r2SCAN meta-GGA run on Mn in the core of a Σ7 (0001) twist GB in hexagonal close-packed Ru, replacing Ru, 2.26 solute atoms per nm² finished: minimum Mn-Ru distance = 2.56 angstrom, Bader charge of the Mn solute = 0.72 e, solute-induced expansion normal to the boundary (relative to the clean boundary) = 0.00 angstrom, Mn impurity moment = 3.44 μ_B
r2SCAN meta-GGA run on Mn substituting for Al at the Σ7 (321)[-111] symmetric tilt grain boundary in CsCl-type RuAl, 1.0 solute atoms per nm² (remark: the solute's site lies off the boundary plane) finished: minimum Mn-Ru distance = 2.50 angstrom, minimum Mn-Al distance = 2.72 angstrom, Bader charge of the Mn solute = 0.65 e, solute-induced expansion normal to the boundary (relative to the clean boundary) = 0.00 angstrom, Mn impurity moment = 3.15 μ_B